Calculated properties

Within r2SCAN, BaBi (P63/mmc) is found to have a net magnetic moment of 0.00 μB/atom.

Gd₂Zn₂O₅ (C2/m) was studied in r2SCAN (remark: the magnetic order is undecided), where its net magnetic moment equals 0.00 μB/atom.

Within r2SCAN, FeNi₄Al₆ (Immm) is found to have a formation energy of -0.54 eV/atom.

Within r2SCAN, aluminum orthoborate (P2₁/c) is found to have a density of 3.69 g/cm³, an energy above competing phases of 42 meV/atom and a cohesive energy of 6.58 eV/atom.

YTaF₈ (P2₁) was studied in HSE06+D3, where its formation energy equals -3.70 eV/atom.

PdH₂S₄O₁₄ (P2₁/c) was studied in r2SCAN+rVV10, where its bulk modulus equals 25 GPa.

Fe2TiO5 (C2) was studied in r2SCAN+U, where its largest atomic moment equals 3.91 μB, its magnetisation equals 0.00 T and its lead of parallel spins over the best other order equals -181 meV per magnetic atom.

Within r2SCAN, GdCu₃O₃ (P2/c) is found to have a density of 6.52 g/cm³, an energy above competing phases of 37 meV/atom and a cohesive energy of 5.08 eV/atom.

Within r2SCAN, RbKLiAlF6 (Pnma) is found to have a density of 3.58 g/cm³, an energy above competing phases of 13 meV/atom and a cohesive energy of 4.67 eV/atom.

CuCo3O4 (C2/m) was studied in r2SCAN+U, where its formation energy equals -1.11 eV/atom.

Within r2SCAN+U, Ni₂PtO₄ (P4₁22) is found to have a largest atomic moment of 1.67 μB, a magnetisation of 0.00 T and a lead of parallel spins over the best other order of -34 meV per magnetic atom.

Sr₅GeAs₂ (Pnma) was studied in HSE06, where its theoretical band gap equals 0.74 eV.

Within r2SCAN, La₃Co₂TlSn₆ (Cmmm) is found to have a bulk modulus of 71 GPa.

Within r2SCAN+rVV10, CaB₃Te (I4/mmm) is found to have a volume of 17.1 Å³/atom.

Within r2SCAN+U+rVV10, Cu₃Fe₃Sc₅CrO₁₅ (P31m) is found to have a formation energy of -2.58 eV/atom.

Within r2SCAN+rVV10, Cu₂Hg₂O₅ (P4₂/m) is found to have a density of 8.99 g/cm³, an energy above competing phases of 151 meV/atom, a cohesive energy of 3.10 eV/atom and a states at Fermi level of 0.18 per eV per atom.

Within r2SCAN, zinc thioaluminate (Cc) is found to have a formation energy of -1.06 eV/atom.

Within r2SCAN, CoAl₃O₆ (R3) is found to have a shear modulus of 164 GPa and a Young's modulus of 405 GPa.

Within r2SCAN, V₂AgAl (P4/nmm) is found to have a largest atomic moment of 1.92 μB, a magnetisation of 0.00 T, a size of the spin polarisation at Fermi level of 0.00 % and a lead of parallel spins over the best other order of -259 meV per magnetic atom.

Within r2SCAN, Al₂RuO₅ (P1̄) is found to have a theoretical band gap of 0.06 eV.

Within r2SCAN, ZrMoO₄ (P2₁/c) is found to have a density of 6.11 g/cm³ and an energy above competing phases of 50 meV/atom.

Within r2SCAN, Sc2InN3 (P4/nmm) (no spin) is found to have a formation energy of -1.37 eV/atom.

Within r2SCAN, SrAg2SnO4 (P2/c) is found to have a theoretical least direct gap of 1.62 eV.

Within r2SCAN, Cu₂Hf₂O₅ (P1̄) is found to have a formation energy of -2.65 eV/atom.